Formula; Case; Theory; Ru-O separation at the saddle point for the dissociating bond [Å]; Magnitude of the imaginary vibrational wavenumber at the saddle point, slab kept rigid [cm⁻¹]; q_Bader(ads) at the TS [e]; ΔE_ZPE‡ for the forward reaction [eV]
surface step Ru(acac)3* → Ru(acac)2* + acac* on a slab of Ru(10-15) carrying 5.9 preadsorbed CO per nm²; 1.69 nm² cell, acac: acetylacetonate; rev-vdW-DF2; 2.80; 67; -1.01; 0.02